Formula & Space group & System & Method & Remark & Result & experimental value \\
\hline
sphalerite ZnSe & - & silver atom occupying a zinc lattice site, most stable configuration of each charge state & r2SCAN meta-GGA & not checked against measurements & (0/-1) defect level above the top of the valence band 0.27 eV; linear pressure coefficient of ε(0/-1) − E_VBM 2 meV/GPa; rate of change with pressure of EC − ET for the (0/-1) level 64 meV/GPa & ZnSe (F-43m): defect level above the valence band 430 meV (for Ag, acceptor) \\
In3AlAs4 & P-43m & Ir on In's site, an ordered alloy & G0W0@r2SCAN + r2SCAN+rVV10 relaxation energies & spin-orbit coupling matters here, and is left out; less sure for a partly filled d or f shell; a charge may not be stable; not converged with the cell's size; not checked against measurements & (+2/+1) defect level above the top of the valence band 0.26 eV & - \\
wurtzite BeO & - & vacancy on the beryllium sublattice, total magnetic moment 2 μB for q = 0 and 1 μB for q = -1 & HISS & this method missed its lab check & (0/-1) defect level above the top of the valence band 2.32 eV; (0/-1) defect level below the bottom of the conduction band 8.53 eV & - \\
Y_Mo+V_Te defect complex in free-standing 2H-MoTe₂ single layer & - & - & r2SCAN+rVV10+SOC & such values missed their lab check & (-1/-2) defect level above the top of the valence band 1.18 eV; (-1/-2) defect level below the bottom of the conduction band -0.14 eV; position of the -1/-2 defect transition level relative to E_vac -3.76 eV & - \\
B-Ta₂O₅ & C2/c, monoclinic & beryllium atom occupying a tantalum lattice site & HSE06 hybrid DFT & the carriers may be the host's own; a charge may not be stable; the host's gap is unsure & (+3/+2) defect level above the top of the valence band 0.69 eV & - \\
θ-Al₂O₃ & C2/m, monoclinic & nitrogen atom occupying an oxygen lattice site, O site, CN = 4 (Al), d_avg = 1.93 Å, M = 1 μB (q = 0), 0 μB (q = -1), metastable at q = 0 & HSE06 hybrid DFT & - & (0/-1) defect level above the top of the valence band 1.91 eV; (0/-1) defect level below the bottom of the conduction band 4.66 eV & - \\
3C-GaP & - & zirconium atom occupying a gallium lattice site, total magnetic moment 0 μB for q = +1 and 1 μB for q = 0 & HSE06 hybrid DFT & - & (+1/0) defect level above the top of the valence band 1.30 eV; (+1/0) defect level below the bottom of the conduction band 0.96 eV & - \\
YAG (Al₅Y₃O₁₂) & Ia3̄d, cubic & cerium atom occupying an aluminum lattice site, at the 16a Wyckoff position with 6 O nearest neighbours, average distance 1.92 Å & DD-RSH-CAM & less sure for a partly filled d or f shell; the host's gap may be too wide; not checked against measurements & (+1/0) defect level above the top of the valence band 5.00 eV; (+1/0) defect level below the bottom of the conduction band 3.08 eV & - \\
bixbyite In2O3 & Ia-3 & N on O's site, net spin 1 μB at charge +2 and 0 μB at charge +1 & DD-r2SCAN & one charge is never the lowest (negative U) & (+2/+1) defect level above the top of the valence band 2.07 eV; (+2/+1) defect level below the bottom of the conduction band 1.45 eV & - \\
2H-AlN & - & germanium-germanium pair (Ge(Al)–Ge(Al)), most stable configuration of each charge state & HSE06 hybrid DFT & the pair may not be bound; not checked against measurements & (+2/0) defect level above the top of the valence band 4.15 eV; linear pressure coefficient of ε(+2/0) − E_VBM 22 meV/GPa; rate of change with pressure of EC − ET for the (+2/0) level 21 meV/GPa & - \\
Se replacing one S atom in isolated 1L puckered GeS & - & - & HSE06 hybrid DFT & the defect holds the carrier little better than the perfect sheet does; an unsure charge correction; such values missed their lab check & (0/-2) defect level above the top of the valence band 2.75 eV; (0/-2) defect level below the bottom of the conduction band -0.29 eV; position of the 0/-2 defect transition level relative to E_vac -2.85 eV & - \\
alpha-quartz SiO₂ & - & magnesium-lithium pair (Mg(Si)–Liᵢ), total magnetic moment 1 μB for q = 0 and 0 μB for q = -1 & HSE06 hybrid DFT & - & (0/-1) defect level above the top of the valence band 2.00 eV; (0/-1) defect level below the bottom of the conduction band 5.82 eV & - \\
zincblende ZnS & F4̄3m, cubic & tungsten at an interstitial site & HSE06 hybrid DFT & a lower state may be missing; spin-orbit coupling matters here, and is left out; less sure for a partly filled d or f shell; the host's gap may be too narrow; this method missed its lab check & (0/-1) defect level above the top of the valence band 3.25 eV; (0/-1) defect level below the bottom of the conduction band 0.13 eV & - \\
interstitially incorporated Mg in amorphous Si₄O₅N₂ & - & averaged over cells with only the lowest-energy site of each counted & PBEsol on r2SCAN geometries & not checked against measurements; a learned potential made the glass & (+2/0) defect level above the top of the valence band 1.58 eV & - \\
rocksalt MgO & - & zinc atom occupying a magnesium lattice site, total magnetic moment 1 μB for q = +1 and 0 μB for q = 0 & r2SCAN meta-GGA & one charge would lose its carrier to a band; this method missed its lab check & (+1/0) defect level above the top of the valence band -0.14 eV; (+1/0) defect level below the bottom of the conduction band 5.83 eV & - \\
bixbyite La₂O₃ & - & indium atom occupying a lanthanum lattice site, at the 8a Wyckoff position with 6 O nearest neighbours, average distance 2.45 Å & G0W0@r2SCAN + r2SCAN relaxation energies & r2SCAN misplaces the host's 4f levels; the host's gap may be too narrow; not converged with the cell's size; not checked against measurements & (0/-2) defect level above the top of the valence band 4.08 eV & - \\
Aurivillius-phase Ta₂Bi₂SrO₉ & Cmc2₁, orthorhombic & aluminum atom occupying a tantalum lattice site & r2SCAN with HSE06 band edges & the host's gap is unsure; the carriers probably lie mostly on the host's atoms & (0/-2) defect level above the top of the valence band 1.11 eV; (0/-2) defect level below the bottom of the conduction band 2.66 eV & - \\
diamond cubic Si & Fd-3m & Se on Si's site next to interstitial F, in its lowest form at each charge & DD-r2SCAN & - & (+1/0) defect level above the top of the valence band 0.99 eV; linear pressure coefficient of ε(+1/0) − E_VBM -12 meV/GPa; rate of change with pressure of EC − ET for the (+1/0) level -5 meV/GPa & - \\
monoclinic HfO2 & P21/c & Mg on Hf's site next to S on O's site, in its lowest form at each charge & HSE06 hybrid DFT & its two charges lie on unlike sites or axes; not checked against measurements & (+2/0) defect level above the top of the valence band 2.53 eV; linear pressure coefficient of ε(+2/0) − E_VBM 0 meV/GPa; rate of change with pressure of EC − ET for the (+2/0) level 0 meV/GPa & - \\
an extra Ni atom in densified amorphous SiO2 & - & mean over cells' lowest sites & r2SCAN meta-GGA & not checked against measurements; the glass is a bond-switching model & (+2/+1) defect level above the top of the valence band 1.97 eV; (+1/0) defect level above the top of the valence band 3.67 eV; (0/-1) defect level above the top of the valence band 4.78 eV & - \\
Al₃GaP₄ & P4̄3m, cubic & ruthenium atom occupying an aluminum lattice site, chemically ordered alloy & HSE06 hybrid DFT & less sure for a partly filled d or f shell; a charge may not be stable & (-1/-2) defect level above the top of the valence band 2.23 eV; (-1/-2) defect level below the bottom of the conduction band 0.08 eV & - \\
ZrHfO₄ & Pc, monoclinic & tantalum atom occupying a hafnium lattice site, total magnetic moment 0 μB for q = -3 and 1 μB for q = -4 & HISS & the host itself traps this carrier about as well; this method missed its lab check & (-3/-4) defect level above the top of the valence band 6.16 eV; (-3/-4) defect level below the bottom of the conduction band 0.33 eV & - \\
monoclinic ZrO₂ & - & chlorine-niobium pair (Cl(O)–Nb(Zr)), most stable configuration of each charge state & HSE06 hybrid DFT & not checked against measurements & (+1/0) defect level above the top of the valence band 3.97 eV; linear pressure coefficient of ε(+1/0) − E_VBM 8 meV/GPa; rate of change with pressure of EC − ET for the (+1/0) level -11 meV/GPa & - \\
extra Mg atom in H-free amorphous silicon oxycarbide with 9% C & - & averaged over cells with only the lowest-energy site of each counted & r2SCAN meta-GGA & not checked against measurements; the glass is a bond-switching model; a charge between them is left out, as it didn't stay on the guest & (+2/0) defect level above the top of the valence band 2.41 eV & - \\